Simulation summary

## SiO2(101) surface in the α-cristobalite phase with a silanol number of 4.9 OH/nm² (single silanols), etch step (*O)3Si(CH3) + H2O(g) → (*O)3Si(OH) + CH4(g) (H2O replacing CH3), 1.63 nm² cell
r²SCAN+rVV10 results
highest occupied level of the slab (after the step, with any gaseous product gone, relative to vacuum): -8.31 eV
lowest unoccupied level of the slab (after the step, with any gaseous product gone, relative to vacuum): -1.60 eV
change in the cell's outward dipole (after the step, with any gaseous product gone, from the surface before the step): -0.25 e Å